- interstitial H in a stack of monoclinic HfO₂(010) between TiN(001) electrodes with 7.5 extra O per nm², interface 1, 10.9 Å between the defect and the outermost electrode plane, in m-phase HfO₂, 9.4·10¹³ cm⁻²: LAK (remark: one site in one model; only one void was searched; not checked against measurements) E_f(E_F,electrode) relative to molecular H₂ 1.05 eV